Computed values

1. FeW–a-HfO₂ interface: r2SCAN meta-GGA (remark: a learned potential made the glass; this method failed a lab check: effective work function on HfO₂) effective gate work function φm,eff 3.910 eV
2. crystalline NiPt on amorphous ZrO2 with 4.5 O/nm² between them: r2SCAN meta-GGA (remark: a learned potential made the glass; this method failed its lab check) effective gate work function φm,eff 5.240 eV